Simulation summary

Na1 Pd2 Te3 in No. 164 / r2SCAN / shear modulus G 12 GPa / Young's modulus of elasticity 31 GPa
delafossite YCuO2 in No. 166 / r2SCAN / κ_lat along the a axis at 300 K from the phonon Boltzmann equation in r2SCAN 18.04 W/(m·K) / component of the lattice thermal conductivity tensor along b at 300 K (DFT-r2SCAN, BTE) 18.04 W/(m·K) / c-axis lattice thermal conductivity at 300 K from the Boltzmann transport equation with r2SCAN 24.83 W/(m·K) / phonon MFP at 50% of cumulative κ_L at 300 K from the Boltzmann transport equation with r2SCAN 136.9 nm / Tr(κ_L)/3 of the isotopically pure material at 300 K (BTE, r2SCAN functional) 20.65 W/(m·K) / 4ph scattering rate Γ_4ph normalised by the total rate for heat-carrying modes at 300 K (BTE with r2SCAN force constants) 15.0 %
La1 Pd5 in No. 191, (0001) face / PBEsol / surface energy σ 1.64 J/m2
CsCl-type RuGa / LDA / dimensionless spin-fluctuation-mediated repulsion μₛ 0.31